Computed values

## α-cristobalite SiO2(101) with 4.9 single silanols per nm², band of the bend of OH bonded to Hf (mixed with the torsion of OH bonded to Si; one mode per cell) at the reacting site after the step O-HfCl2(OH)* + H2O → O-HfCl(OH)2* + HCl (earlier: HfCl4 binds at O-H and loses Cl as HCl, then H2O replaces the grafted group's Cl with OH, releasing HCl), 1.6 nm² cell
r²SCAN+rVV10 results
remark: not checked against measurements; the product may have lower forms; less sure, as it couples to atoms that were held
infrared intensity per cell for polarization perpendicular to the surface: 7.1 km/mol